a-InGaZnO4 (low density, 5.24 g/cc), O atom (bonded to 2 In and 2 Zn; 3.07 Å from the defect) at interstitial H (charge -1; as H on metal; nearest metals In at 1.7 Å, Ga at 2.7 Å, Zn at 3.0 Å, Zn at 3.3 Å and Ga at 3.5 Å); r²SCAN (remark: such values missed their lab check; a learned potential made the glass; usually not the lowest form at this charge; the sign means little, as η is near 1); oxygen-17 quadrupolar coupling C_Q 3.54 MHz; η (EFG) 0.94